BaZn13 [Fm-3c, no. 226], (100) surface, top layer Ba, then 2 Zn and, on the other side, top layer 2 Zn, then 2 Zn and 5 Zn
functional: r²SCAN
mean surface energy: 1.10 J/m²
mean tensile surface stress averaged over directions: 1.3 N/m

Cu2MnSn [Fm-3m, no. 225], (111) surface, top layer Sn, then Cu and, on the other side, top layer Cu, then Mn
functional: r²SCAN
mean surface energy: 1.16 J/m²
mean tensile surface stress averaged over directions: 3.2 N/m